Computed values

Compound, System, Functional, Remark, Result
yttrium- and cerium-doped Pca2_1 Hf₀.₅Zr₀.₅O₂ with the two dopants on 12.5% and 6.25% of the cation sites respectively and 3.12% of the O sites vacant for charge compensation, "fully relaxed, one Hf₁₃Zr₁₃Y₄Ce₂O₆₂ SQS, lowest unconstrained polarization switching pathway found for 32 f.u.", r2SCAN+rVV10, the polar phase is strongly distorted; a more distorted form of the stress-free polar phase is lower, transition-state volume per cation 34.42 Å³; calculated Eg (at the transition state) 1.81 eV
Ca-substituted m-phase Hf₀.₅Zr₀.₅O₂ (P21/c) with a Ca cation fraction of 6.25% and a compensating O-vacancy fraction of 3.12%, "in-plane cell vectors of the polar phase's (111) plane scaled by 0% biaxial strain, own orientation of lowest energy, one special quasi-random Hf₁₅Zr₁₅Ca₂O₆₂ cell", r2SCAN+rVV10, the monoclinic phase is strongly distorted, "volume per cation 35.42 Å³; average in-plane stress (positive = tensile, negative = compressive) 2.9 GPa"
"calcium- and zirconium-codoped wurtzite AlN, with 16.7% and 16.7% of cation sites occupied, respectively", "relaxed lattice parameters and positions (zero stress), one Al₃₂Ca₈Zr₈N₄₈ SQS, no configurational averaging", r2SCAN+rVV10, -, volume per cation 24.35 Å³; lattice parameter ratio c/a 1.557; mean wurtzite internal parameter u 0.3902
polar orthorhombic (Pca21) Hf0.5Zr0.5O2, "(001) film at +1% biaxial strain, one quasi-random Hf16Zr16O64 cell, uniform polarization reversal with the polar and spacer layers swapping roles", r2SCAN+rVV10, -, transition-state volume per cation 34.07 Å³; calculated Eg (at the transition state) 4.87 eV
"Ce-substituted Pca2₁ HfO₂, 6.25% of cation sites", "ε = -3% (biaxial), (111) film, Hf₃₀Ce₂O₆₄ SQS supercell, uniform P reversal, spacer and polar layers trading places", r2SCAN+rVV10, -, transition-state volume per cation 33.39 Å³; calculated Eg (at the transition state) 2.59 eV
"beryllium- and hafnium-codoped wurtzite AlN, with 16.7% and 16.7% of cation sites occupied, respectively", "relaxed lattice parameters and positions (zero stress), one Al₃₂Be₈Hf₈N₄₈ SQS, no configurational averaging", r2SCAN+rVV10, -, volume per cation 21.25 Å³; lattice parameter ratio c/a 1.547; mean wurtzite internal parameter u 0.3905
"magnesium- and silicon-codoped wurtzite Al₀.₇₅Sc₀.₂₅N, with 4.17% and 4.17% of cation sites occupied, respectively", "relaxed lattice parameters and positions (zero stress), one Al₃₂Sc₁₂Si₂Mg₂N₄₈ SQS, no configurational averaging", r2SCAN+rVV10, -, volume per cation 22.48 Å³; lattice parameter ratio c/a 1.550; mean wurtzite internal parameter u 0.3915
polar o-ZrO₂ with 3.12% of the cations replaced by Sr and 1.56% of the O sites left vacant as compensation, "ε = -1% (biaxial), (111) film, Zr₃₁SrO₆₃ SQS supercell, uniform P reversal, spacer and polar layers trading places", r2SCAN+rVV10, -, transition-state volume per cation 34.02 Å³; calculated Eg (at the transition state) 4.11 eV
"Hf₀.₅Zr₀.₅O₂ in the tetragonal P42/nmc structure with Ba replacing 3.12% of the cations, charge-balanced by vacancies on 1.56% of the O sites", "in-plane cell vectors of the polar phase's (111) plane scaled by +2% biaxial strain, own orientation of lowest energy, one special quasi-random Zr₁₆Hf₁₅BaO₆₃ cell", r2SCAN+rVV10, "the tetragonal cell is distorted, and is tetragonal only on average", "volume per cation 34.39 Å³; average in-plane stress (positive = tensile, negative = compressive) 3.8 GPa"
"antipolar orthorhombic Hf₀.₅Zr₀.₅O₂ (Pbca) with 3.12 cat.% Ga, 3.12 cat.% Sc and charge-compensating oxygen vacancies (1.56% of O sites)", "relaxed lattice parameters and positions (zero stress), one Hf₁₅Zr₁₅GaScO₆₃ SQS, no configurational averaging", r2SCAN+rVV10, -, volume per cation 33.16 Å³
wurtzite AlN doped with 4.17% B on the cation sites, "(0001)-oriented film at +3% epitaxial strain, biaxial, one Al₄₆B₂N₄₈ special quasirandom structure, uniform switching through the hexagonal layered (h-BN-type) phase", r2SCAN+rVV10, -, transition-state volume per cation 18.80 Å³; lattice parameter ratio c/a of the transition-state structure 1.356; calculated Eg (at the transition state) 3.85 eV
polar o-ZrO₂ with 6.25% of the cations replaced by Ga and 1.56% of the O sites left vacant as compensation, "(111) film, biaxial strain ε = 0%, one quasi-random cation arrangement in a Zr₃₀Ga₂O₆₃ cell", r2SCAN+rVV10, -, "volume per cation 33.70 Å³; mean polar displacement of the anions from their fluorite sites 0.238 Å; average in-plane stress (positive = tensile, negative = compressive) -0.3 GPa"